{"compound": "β-Si3N4(0001) with 6.0 NH2 and 6.0 NH per nm²", "system": "etch step (*N)2(*NH)Si(NH2) + H2O(g) → (*N)2Si(NH2)(OH)···*NH2 (H2O adding across the Si-N back bond (to *NH)), 1.50 nm² cell", "method": "transition-state theory on rev-vdW-DF2//r2SCAN+rVV10", "remark": "r2SCAN+rVV10 missed its lab check on barriers", "log10 of the rate of crossing the barrier in s⁻¹ (from the gas at 1 Torr, per free site, 25 °C)": -23.1, "log10 of the rate of crossing the barrier in s⁻¹ (from the gas at 1 Torr, per free site, 250 °C)": -12.4, "log10 of the rate of crossing the barrier in s⁻¹ (from the gas at 1 Torr, per free site, 600 °C)": -6.7, "log10 of the rate constant of crossing the barrier in s⁻¹ (from the adsorbed state, 25 °C)": -18.6, "log10 of the rate constant of crossing the barrier in s⁻¹ (from the adsorbed state, 250 °C)": -5.5, "log10 of the rate constant of crossing the barrier in s⁻¹ (from the adsorbed state, 600 °C)": 1.4}
{"compound": "otherwise H-covered diamond(111)", "system": "reaction C2H2(g) → C2H2* (addition to dangling bonds; one C atom bonds to the bare site) at a bare C atom, a neighbouring C bears H, 0.88 nm² cell", "method": "transition-state theory on r2SCAN+rVV10", "remark": "this method missed its lab check on barriers", "log10 of the rate of crossing the barrier in s⁻¹ (from the gas at 1 Torr, per free site, 700 °C)": 2.8, "log10 of the rate of crossing the barrier in s⁻¹ (from the gas at 1 Torr, per free site, 900 °C)": 3.0, "log10 of the rate of crossing the barrier in s⁻¹ (from the gas at 1 Torr, per free site, 1100 °C)": 3.1}
{"compound": "H/Si(111) at a coverage of one H on each first-layer Si", "system": "reaction Si-H* + SiCl4 → Si-SiCl3* + HCl (ligand exchange on a hydrogen-ended surface), in-plane supercell area of 1.15 nm²", "method": "transition-state theory on r2SCAN+rVV10", "remark": "not checked against measurements", "log10 of the rate of crossing the barrier in s⁻¹ (from the gas at 1 Torr, per free site, 100 °C)": -30.4, "log10 of the rate of crossing the barrier in s⁻¹ (from the gas at 1 Torr, per free site, 200 °C)": -23.5, "log10 of the rate of crossing the barrier in s⁻¹ (from the gas at 1 Torr, per free site, 300 °C)": -19.0, "log10 of the rate of crossing the barrier in s⁻¹ (from the gas at 1 Torr, per free site, 400 °C)": -15.7, "log10 of the rate constant of crossing the barrier in s⁻¹ (from the adsorbed state, 100 °C)": -22.5, "log10 of the rate constant of crossing the barrier in s⁻¹ (from the adsorbed state, 200 °C)": -15.0}
{"compound": "amorphous SiO₂ surface bearing 4.1 OH per square nanometre", "system": "etch step (*O)3Si(OH) + H2O(g) → (*O)2Si(OH)2 + *OH (H2O breaking the Si-O back bond), one Si at the site coordinated before the step to O at 1.59, 1.61, 1.64 and 1.65 Å, 1.45 nm² simulation cell", "method": "transition-state theory on rev-vdW-DF2//r2SCAN+rVV10", "remark": "r2SCAN+rVV10 missed its lab check on barriers; a higher saddle may lie on the way; one patch of a glass that a learned potential made; one site of one small amorphous model; the surface is metastable, as it has a lower form", "log10 of the rate of crossing the barrier in s⁻¹ (from the gas at 1 Torr, per free site, 250 °C)": -6.9, "log10 of the rate of crossing the barrier in s⁻¹ (from the gas at 1 Torr, per free site, 600 °C)": -3.4, "log10 of the rate constant of crossing the barrier in s⁻¹ (from the adsorbed state, 25 °C)": -13.4, "log10 of the rate constant of crossing the barrier in s⁻¹ (from the adsorbed state, 250 °C)": -2.2, "log10 of the rate constant of crossing the barrier in s⁻¹ (from the adsorbed state, 600 °C)": 3.6}
{"compound": "H-covered 4H-SiC(000-1) with bilayer steps, apart from the reacting sites", "system": "reaction C2H2(g) → C2H2* (addition to dangling bonds; one C atom bonds to each site) at two neighbouring atoms of a step's edge (bare Si and bare Si), A = 2.62 nm² per surface cell", "method": "transition-state theory on r2SCAN+rVV10", "remark": "this method missed its lab check on barriers; a spin crossing wasn't calculated; a structure isn't fully relaxed; its electronic state is in doubt", "log10 of the rate of crossing the barrier in s⁻¹ (from the gas at 1 Torr, per free site, 1100 °C)": 4.5, "log10 of the rate of crossing the barrier in s⁻¹ (from the gas at 1 Torr, per free site, 1350 °C)": 4.5, "log10 of the rate of crossing the barrier in s⁻¹ (from the gas at 1 Torr, per free site, 1600 °C)": 4.5}
{"compound": "Si0.5Ge0.5(100)-(2×1), with one H on each dimer atom", "system": "etch step (*Ge)(*GeH)(*Si)SiH + H2O(g) → (*GeH)(*Si)SiH(OH) + *GeH (H2O breaking the Si-Ge back bond), at the Si that starts bonded to H at 1.49, Si at 2.36, Ge at 2.40 and Ge at 2.45 Å, whose 2.40 Å bond breaks, 1.22 nm² cell", "method": "transition-state theory on HSE06-D3(BJ)//r2SCAN+rVV10", "remark": "r2SCAN+rVV10 missed its lab check on barriers; one random arrangement of the alloy", "log10 of the rate of crossing the barrier in s⁻¹ (from the gas at 1 Torr, per free site, 25 °C)": -18.5, "log10 of the rate of crossing the barrier in s⁻¹ (from the gas at 1 Torr, per free site, 250 °C)": -9.6, "log10 of the rate of crossing the barrier in s⁻¹ (from the gas at 1 Torr, per free site, 600 °C)": -4.8, "log10 of the rate constant of crossing the barrier in s⁻¹ (from the adsorbed state, 25 °C)": -12.9, "log10 of the rate constant of crossing the barrier in s⁻¹ (from the adsorbed state, 250 °C)": -2.9}
{"compound": "OH-functionalized amorphous InGaZnO₄ (6.9 groups/nm²)", "system": "reaction O-InMe(dmp)* + H2O → O-In(OH)(dmp)* + CH4 (co-reactant's ligand exchange; following O-H* + InMe2(dmp) → O-InMe(dmp)* + CH4; the grafted In is bonded to two O of the surface; dmp = 3-dimethylaminopropyl), in-plane supercell area of 1.16 nm²", "method": "transition-state theory on RPBE//r2SCAN+rVV10", "remark": "r2SCAN+rVV10 missed its lab check on barriers; one patch of a glass that a learned potential made; the barrier may be largely the molecule's release from another site", "log10 of the rate of crossing the barrier in s⁻¹ (from the gas at 1 Torr, per free site, 100 °C)": -10.4, "log10 of the rate of crossing the barrier in s⁻¹ (from the gas at 1 Torr, per free site, 200 °C)": -7.7, "log10 of the rate of crossing the barrier in s⁻¹ (from the gas at 1 Torr, per free site, 300 °C)": -5.9, "log10 of the rate of crossing the barrier in s⁻¹ (from the gas at 1 Torr, per free site, 400 °C)": -4.7}
{"compound": "(10-14) facet of NiCl₂", "system": "ligand transfer Cl* + HCOOH → HCOO* + HCl, which hands HCOO to a top Ni atom (originally bonded to 5 Cl), surface area of 1.44 nm² per cell", "method": "transition-state theory on r2SCAN+rVV10", "remark": "this method missed its lab check on barriers; a lower path may exist; the products lie above the transition state", "log10 of the rate of crossing the barrier in s⁻¹ (from the gas at 1 Torr, per free site, 150 °C)": 0.1, "log10 of the rate of crossing the barrier in s⁻¹ (from the gas at 1 Torr, per free site, 250 °C)": 0.3, "log10 of the rate of crossing the barrier in s⁻¹ (from the gas at 1 Torr, per free site, 350 °C)": 0.4, "log10 of the rate constant of crossing the barrier in s⁻¹ (from the adsorbed state, 150 °C)": 0.7, "log10 of the rate constant of crossing the barrier in s⁻¹ (from the adsorbed state, 250 °C)": 3.0, "log10 of the rate constant of crossing the barrier in s⁻¹ (from the adsorbed state, 350 °C)": 4.6}
{"compound": "a-Al₂O₃ with an areal fluorine density of 7.2×10¹⁴ cm⁻²", "system": "ligand transfer F* + TiCl4 → Cl* + TiFCl3, which hands Cl to a top Al atom (originally bonded to 2 O and 2 F), surface area of 1.11 nm² per cell", "method": "transition-state theory on RPBE//r2SCAN+rVV10", "remark": "r2SCAN+rVV10 missed its lab check on barriers; a higher saddle may lie on the way; a lower path may exist; much of the barrier may be the way back from a partly reacted state; one patch of a glass that a learned potential made; the products lie above the transition state; the surface is metastable, as it has a lower form; this method's largest rise lies between other states", "log10 of the rate of crossing the barrier in s⁻¹ (from the gas at 1 Torr, per free site, 150 °C)": -8.3, "log10 of the rate of crossing the barrier in s⁻¹ (from the gas at 1 Torr, per free site, 250 °C)": -6.7, "log10 of the rate of crossing the barrier in s⁻¹ (from the gas at 1 Torr, per free site, 350 °C)": -5.6}
{"compound": "bare Re(0001)", "system": "etch step HF(g) → F (on 3 Re) + H (on 3 Re) (HF breaking its H-F bond), 1.05 nm² cell", "method": "transition-state theory on RPBE//r2SCAN+rVV10", "remark": "not checked against measurements", "log10 of the rate of crossing the barrier in s⁻¹ (from the gas at 1 Torr, per free site, 25 °C)": -1.6, "log10 of the rate of crossing the barrier in s⁻¹ (from the gas at 1 Torr, per free site, 250 °C)": 0.4, "log10 of the rate of crossing the barrier in s⁻¹ (from the gas at 1 Torr, per free site, 600 °C)": 1.6}
{"compound": "hydrogen-terminated AlN(0001) surface", "system": "reaction SiH4(g) + H* → SiH3* + H2(g) (exchange with a surface group; the molecule's H atom bonds to the surface group's H atom, and the rest of the molecule stays on the surface) at a surface Al atom, H-covered to 0.75 monolayer, 1.00 nm² periodic surface cell", "method": "transition-state theory on rev-vdW-DF2//r2SCAN+rVV10", "remark": "not checked against measurements", "log10 of the rate of crossing the barrier in s⁻¹ (from the gas at 1 Torr, per free site, 1100 °C)": 2.1, "log10 of the rate of crossing the barrier in s⁻¹ (from the gas at 1 Torr, per free site, 1350 °C)": 2.4, "log10 of the rate of crossing the barrier in s⁻¹ (from the gas at 1 Torr, per free site, 1600 °C)": 2.6, "log10 of the rate constant of crossing the barrier in s⁻¹ (from the adsorbed state, 1100 °C)": 8.1, "log10 of the rate constant of crossing the barrier in s⁻¹ (from the adsorbed state, 1350 °C)": 8.7, "log10 of the rate constant of crossing the barrier in s⁻¹ (from the adsorbed state, 1600 °C)": 9.1}
{"compound": "pristine Cu(111) surface", "system": "etch step CH3Cl(g) → CH3 (on 3 Cu) + Cl (on 3 Cu) (CH3Cl breaking its C-Cl bond), surface area of 0.88 nm² per cell", "method": "transition-state theory on r2SCAN+rVV10", "remark": "not checked against measurements", "log10 of the rate of crossing the barrier in s⁻¹ (from the gas at 1 Torr, per free site, 25 °C)": -0.7, "log10 of the rate of crossing the barrier in s⁻¹ (from the gas at 1 Torr, per free site, 250 °C)": 1.1, "log10 of the rate of crossing the barrier in s⁻¹ (from the gas at 1 Torr, per free site, 600 °C)": 2.4, "log10 of the rate constant of crossing the barrier in s⁻¹ (from the adsorbed state, 25 °C)": 2.5, "log10 of the rate constant of crossing the barrier in s⁻¹ (from the adsorbed state, 250 °C)": 7.2, "log10 of the rate constant of crossing the barrier in s⁻¹ (from the adsorbed state, 600 °C)": 9.7}
{"compound": "monoclinic HfO₂(-111) with hydroxyl coverages of 2.3 OH/nm² (terminal) and 2.3 OH/nm² (bridging)", "system": "reaction O-MoCl4* + H2O → O-MoCl3(OH)* + HCl (co-reactant's ligand exchange; following O-H* + MoCl5 → O-MoCl4* + HCl; the grafted Mo is bonded to two O of the surface), A = 1.31 nm² per surface cell", "method": "transition-state theory on r2SCAN+rVV10", "remark": "this method missed its lab check on barriers; a higher saddle may lie on the way; the barrier may be largely the molecule's release from another site", "log10 of the rate of crossing the barrier in s⁻¹ (from the gas at 1 Torr, per free site, 400 °C)": -2.7, "log10 of the rate constant of crossing the barrier in s⁻¹ (from the adsorbed state, 100 °C)": -13.8, "log10 of the rate constant of crossing the barrier in s⁻¹ (from the adsorbed state, 200 °C)": -8.1, "log10 of the rate constant of crossing the barrier in s⁻¹ (from the adsorbed state, 300 °C)": -4.4, "log10 of the rate constant of crossing the barrier in s⁻¹ (from the adsorbed state, 400 °C)": -1.8}
{"compound": "otherwise Cl-terminated Ge(001)-(2×1)", "system": "reaction SiH3CH3(g) → SiH2CH3* + H* (dissociative adsorption) at the two atoms of one dimer (bare Ge and bare Ge), A = 2.56 nm² per surface cell", "method": "transition-state theory on rev-vdW-DF2//r2SCAN+rVV10", "remark": "r2SCAN+rVV10 missed its lab check on barriers", "log10 of the rate of crossing the barrier in s⁻¹ (from the gas at 1 Torr, per free site, 300 °C)": 0.9, "log10 of the rate of crossing the barrier in s⁻¹ (from the gas at 1 Torr, per free site, 400 °C)": 1.0, "log10 of the rate of crossing the barrier in s⁻¹ (from the gas at 1 Torr, per free site, 500 °C)": 1.2, "log10 of the rate constant of crossing the barrier in s⁻¹ (from the adsorbed state, 300 °C)": 5.3, "log10 of the rate constant of crossing the barrier in s⁻¹ (from the adsorbed state, 400 °C)": 6.4, "log10 of the rate constant of crossing the barrier in s⁻¹ (from the adsorbed state, 500 °C)": 7.2}
{"compound": "hydroxylated MgO(111), with 13.1 bridging OH per nm²", "system": "reaction O-Mg(C5H5)* + H2O → O-Mg(OH)* + CpH (co-reactant's ligand exchange; following O-H* + MgCp2 → O-Mg(C5H5)* + CpH; the grafted Mg is bonded to one O and two OH of the surface), 0.91 nm² cell", "method": "transition-state theory on rev-vdW-DF2//r2SCAN+rVV10", "remark": "r2SCAN+rVV10 missed its lab check on barriers; a lower path may exist; the products lie above the transition state", "log10 of the rate of crossing the barrier in s⁻¹ (from the gas at 1 Torr, per free site, 100 °C)": 0.3, "log10 of the rate of crossing the barrier in s⁻¹ (from the gas at 1 Torr, per free site, 200 °C)": 0.8, "log10 of the rate of crossing the barrier in s⁻¹ (from the gas at 1 Torr, per free site, 300 °C)": 1.1, "log10 of the rate of crossing the barrier in s⁻¹ (from the gas at 1 Torr, per free site, 400 °C)": 1.3, "log10 of the rate constant of crossing the barrier in s⁻¹ (from the adsorbed state, 100 °C)": 2.6, "log10 of the rate constant of crossing the barrier in s⁻¹ (from the adsorbed state, 200 °C)": 4.9}
{"compound": "bare Ir(111) surface", "system": "reaction H2O → OH* + H* (dissociative adsorption), A = 1.02 nm² per surface cell", "method": "transition-state theory on r2SCAN+rVV10", "remark": "this method missed its lab check on barriers", "log10 of the rate of crossing the barrier in s⁻¹ (from the gas at 1 Torr, per free site, 100 °C)": 0.2, "log10 of the rate of crossing the barrier in s⁻¹ (from the gas at 1 Torr, per free site, 200 °C)": 0.6, "log10 of the rate of crossing the barrier in s⁻¹ (from the gas at 1 Torr, per free site, 300 °C)": 0.9, "log10 of the rate of crossing the barrier in s⁻¹ (from the gas at 1 Torr, per free site, 400 °C)": 1.2, "log10 of the rate constant of crossing the barrier in s⁻¹ (from the adsorbed state, 100 °C)": 2.3, "log10 of the rate constant of crossing the barrier in s⁻¹ (from the adsorbed state, 200 °C)": 4.3}
{"compound": "clean In0.5Ga0.5P(110)", "system": "reaction PH3(g) → PH2* + H* (dissociative adsorption; PH2 goes to the Ga atom and H to the P atom) at two bonded surface atoms (bare Ga and bare P), 1.36 nm² cell", "method": "transition-state theory on r2SCAN+rVV10", "remark": "this method missed its lab check on barriers; one random arrangement of the alloy", "log10 of the rate of crossing the barrier in s⁻¹ (from the gas at 1 Torr, per free site, 400 °C)": -0.4, "log10 of the rate of crossing the barrier in s⁻¹ (from the gas at 1 Torr, per free site, 550 °C)": 0.2, "log10 of the rate of crossing the barrier in s⁻¹ (from the gas at 1 Torr, per free site, 700 °C)": 0.6, "log10 of the rate constant of crossing the barrier in s⁻¹ (from the adsorbed state, 400 °C)": 4.1, "log10 of the rate constant of crossing the barrier in s⁻¹ (from the adsorbed state, 550 °C)": 5.6, "log10 of the rate constant of crossing the barrier in s⁻¹ (from the adsorbed state, 700 °C)": 6.6}
{"compound": "bare Si(001)-2×1 surface with one P atom buried just below the reaction site", "system": "reaction SiH4(g) → SiH3* + H* (dissociative adsorption) at the two atoms of one dimer (bare Si and bare Si), A = 2.36 nm² per surface cell", "method": "transition-state theory on rev-vdW-DF2//r2SCAN+rVV10", "remark": "r2SCAN+rVV10 missed its lab check on barriers", "log10 of the rate of crossing the barrier in s⁻¹ (from the gas at 1 Torr, per free site, 400 °C)": 2.0, "log10 of the rate of crossing the barrier in s⁻¹ (from the gas at 1 Torr, per free site, 600 °C)": 2.2, "log10 of the rate of crossing the barrier in s⁻¹ (from the gas at 1 Torr, per free site, 800 °C)": 2.4, "log10 of the rate of crossing the barrier in s⁻¹ (from the gas at 1 Torr, per free site, 1000 °C)": 2.6, "log10 of the rate constant of crossing the barrier in s⁻¹ (from the adsorbed state, 400 °C)": 9.7, "log10 of the rate constant of crossing the barrier in s⁻¹ (from the adsorbed state, 600 °C)": 10.2}
{"compound": "bare (10-10) face of hexagonal wurtzite ZnO", "system": "ligand transfer O* + SO2Cl2 → O-SO2Cl* + Cl*, which hands Cl to a top Zn atom (originally bonded to 3 O), surface area of 1.34 nm² per cell", "method": "transition-state theory on rev-vdW-DF2//r2SCAN+rVV10", "remark": "not checked against measurements", "log10 of the rate of crossing the barrier in s⁻¹ (from the gas at 1 Torr, per free site, 150 °C)": 2.4, "log10 of the rate of crossing the barrier in s⁻¹ (from the gas at 1 Torr, per free site, 250 °C)": 2.1, "log10 of the rate of crossing the barrier in s⁻¹ (from the gas at 1 Torr, per free site, 350 °C)": 1.9, "log10 of the rate constant of crossing the barrier in s⁻¹ (from the adsorbed state, 150 °C)": 7.8, "log10 of the rate constant of crossing the barrier in s⁻¹ (from the adsorbed state, 250 °C)": 8.7, "log10 of the rate constant of crossing the barrier in s⁻¹ (from the adsorbed state, 350 °C)": 9.2}
{"compound": "fluorine-passivated β-Ga₂O₃(010) with 11.6 fluorine atoms per nm²", "system": "ligand transfer F* + HCOOH → HCOO* + HF, which hands HCOO to a top Ga atom (originally bonded to 3 F and 2 O), surface area of 1.37 nm² per cell", "method": "transition-state theory on rev-vdW-DF2//r2SCAN+rVV10", "remark": "r2SCAN+rVV10 missed its lab check on barriers; a lower path may exist; the barrier may be largely the molecule's release from another site; the saddle may be that of another motion; the surface is metastable, as it has a lower form", "log10 of the rate of crossing the barrier in s⁻¹ (from the gas at 1 Torr, per free site, 350 °C)": 3.3, "log10 of the rate constant of crossing the barrier in s⁻¹ (from the adsorbed state, 150 °C)": 1.1, "log10 of the rate constant of crossing the barrier in s⁻¹ (from the adsorbed state, 250 °C)": 3.3, "log10 of the rate constant of crossing the barrier in s⁻¹ (from the adsorbed state, 350 °C)": 4.8}
{"compound": "bare WC(0001), ending in W", "system": "etch step SF6(g) → 3 F (each on 1 W) + SF3 (near the surface, with no covalent bond to it), where the SF3 is held as a cation (SF6 breaking its S-F bond), surface area of 0.88 nm² per cell", "method": "transition-state theory on rev-vdW-DF2//r2SCAN+rVV10", "remark": "not checked against measurements", "log10 of the rate of crossing the barrier in s⁻¹ (from the gas at 1 Torr, per free site, 600 °C)": 4.5}
{"compound": "H-covered pseudomorphic Si₀.₇₅Ge₀.₂₅(001)-2×1 with the in-plane lattice of Si, film strain −1.0%", "system": "reaction SiH4(g) + H* → SiH3* + H2(g) (exchange with a surface group; the molecule's Si atom gives one of its own H atoms to the leaving group, and takes the surface's) at a surface Si atom, A = 2.36 nm² per surface cell", "method": "transition-state theory on RPBE//r2SCAN+rVV10", "remark": "not checked against measurements; one random arrangement of the alloy", "log10 of the rate of crossing the barrier in s⁻¹ (from the gas at 1 Torr, per free site, 400 °C)": -14.1, "log10 of the rate of crossing the barrier in s⁻¹ (from the gas at 1 Torr, per free site, 600 °C)": -9.7, "log10 of the rate of crossing the barrier in s⁻¹ (from the gas at 1 Torr, per free site, 800 °C)": -6.9, "log10 of the rate of crossing the barrier in s⁻¹ (from the gas at 1 Torr, per free site, 1000 °C)": -4.9}
{"compound": "amorphous HfF4", "system": "ligand transfer F* + BCl3 → Cl* + BFCl2, which hands Cl to a top Hf atom (originally bonded to 6 F), 1.39 nm² cell", "method": "transition-state theory on rev-vdW-DF2//r2SCAN+rVV10", "remark": "r2SCAN+rVV10 missed its lab check on barriers; a lower path may exist; much of the barrier may be the way back from a partly reacted state; one site of one small amorphous model", "log10 of the rate of crossing the barrier in s⁻¹ (from the gas at 1 Torr, per free site, 150 °C)": 2.5, "log10 of the rate of crossing the barrier in s⁻¹ (from the gas at 1 Torr, per free site, 250 °C)": 2.2, "log10 of the rate of crossing the barrier in s⁻¹ (from the gas at 1 Torr, per free site, 350 °C)": 2.0}
{"compound": "(100) facet of LiF", "system": "ligand transfer F* + HCl → Cl* + HF, which hands Cl to a top Li atom (originally bonded to 5 F), surface area of 1.18 nm² per cell", "method": "transition-state theory on HSE06-D3(BJ)//r2SCAN+rVV10", "remark": "r2SCAN+rVV10 missed its lab check on barriers; a lower path may exist", "log10 of the rate of crossing the barrier in s⁻¹ (from the gas at 1 Torr, per free site, 150 °C)": -2.5, "log10 of the rate of crossing the barrier in s⁻¹ (from the gas at 1 Torr, per free site, 250 °C)": -1.5, "log10 of the rate of crossing the barrier in s⁻¹ (from the gas at 1 Torr, per free site, 350 °C)": -0.8, "log10 of the rate constant of crossing the barrier in s⁻¹ (from the adsorbed state, 150 °C)": 3.0, "log10 of the rate constant of crossing the barrier in s⁻¹ (from the adsorbed state, 250 °C)": 4.7, "log10 of the rate constant of crossing the barrier in s⁻¹ (from the adsorbed state, 350 °C)": 5.9}